Simulation summary

We ran DFT-r2SCAN on rubidium niobium oxide (RbNbO3) [P4mm, No. 99] and found that its energy above the convex hull is 19 meV/atom, its E_coh per atom is 5.85 eV/atom and its ρ is 4.64 g cm⁻³. We ran r2SCAN+rVV10 on C9H14Br2N4 [P21/m, No. 11] and found that its C 2p PDOS per atom integrated over occupied states is 2.8, its C 2p-band center vs. VBM (occupied states) is -5.95 eV, its H 1s PDOS per atom integrated over occupied states is 0.7, its H 1s-band center vs. VBM (occupied states) is -6.49 eV, its N 2p PDOS per atom integrated over occupied states is 3.0 and its N 2p-band center vs. VBM (occupied states) is -6.60 eV. We ran r2SCAN+U on Suzuki-type Li6CoCl8 and found that its mean atoms-in-molecules (AIM) basin volume for Li is 3.6 Å3, its mean atoms-in-molecules (AIM) basin volume for Co is 10.4 Å3 and its mean atoms-in-molecules (AIM) basin volume for Cl is 29.4 Å3. When barium zinc niobium oxide (Ba4ZnNb3O12) [Im-3m, No. 229] is calculated with DFT-r2SCAN, the mean atoms-in-molecules (AIM) basin volume for Ba is 21.4 Å3, the mean atoms-in-molecules (AIM) basin volume for Zn is 8.9 Å3, the mean atoms-in-molecules (AIM) basin volume for Nb is 9.2 Å3 and the mean atoms-in-molecules (AIM) basin volume for O is 12.8 Å3.